Computed values

formula & system & method & remark & result \\
\hline
V_Ge near the SiO2/Si0.75Ge0.25(001) interface with Si0.75Ge0.25 coherently strained to Si & in the Si0.75Ge0.25, 6.3 Å away from interface 1, site bonded to 1 germanium and 3 silicon atoms & HSE06 & one site in one model; this method missed its lab check & ε(0/-1) − E_VBM, Si0.75Ge0.25 0.37 eV; E_CBM(Si0.75Ge0.25) − ε(0/-1) 0.55 eV; 0/-1 trap level above the valence band edge of amorphous SiO2 4.09 eV; (0/-1) charge transition level below the CBM of amorphous SiO2 3.38 eV \\
Si vacancy near the interface of HfO2/SiO2 on Si0.75Ge0.25(001) strained to Si & 1.7 Å into the Si0.75Ge0.25 from interface 1, the upper (001) face of Si0.75Ge0.25 against SiO2, at a site bonded to 1 Ge + 3 Si & HISS & one site in one model; a metastable level in HSE06; a nearby site is lower; a lower state of another sort isn't counted; includes a wider rearrangement of the stack; the same calculation in HSE06 missed its lab check & ε(0/-1) − E_VBM, Si0.75Ge0.25 0.56 eV \\